Simulation summary

orthorhombic Ca$_2$Zn$_4$Si$_3$Ge (#38); PET-MAD-S 1.6 (machine-learned potential) (remark: doubtful: the cell and its end members may not have kept one structure); ΔH$_{mix}$ relative to CaZn$_2$Si$_2$ (I4/mmm) and CaZn$_2$Ge$_2$ (I4/mmm) 2.261 meV atom⁻¹
tetragonal Ta$_4$AlSi (#97); PET-OMat-S (machine-learned potential); cell volume per atom 16.7 Å³ per atom
tetragonal Ba$_4$GeS$_5$ (#79), under 2 GPa; DFT (PBEsol); softest optical mode frequency at q = 0 (negative if unstable) -42.02 cm⁻¹; mean high-frequency relative permittivity 6.054; zero-frequency electronic refractive index (directional average) 2.461; refractive index difference n$_e$ − n$_o$ -0.121
orthorhombic Sc$_6$AlN$_7$ (#71), +0.8% isotropic strain within the (001) plane; r2SCAN meta-GGA; cell volume per atom 11.1 Å³ per atom
trigonal ScIn$_6$GaN$_8$ (#156); r2SCAN meta-GGA; calculated E$_g$ (direct) 0.561 eV
cubic FrKTiCl$_6$ (#216); DFT (PBEsol); VRH shear modulus G 5.63 GPa; E$_{VRH}$ 14.67 GPa; C11 18.59 GPa; C12 9.19 GPa; C44 6.36 GPa
hexagonal TiGaB (#187); optB88-vdW (remark: without LO-TO splitting); highest Γ-point phonon frequency 618 cm⁻¹
tetragonal CsRbCaCl$_4$ (#107), +2.4% equibiaxial strain in (001), other strain components zero; r²SCANh+SOC; calculated E$_g$ (direct) 6.295 eV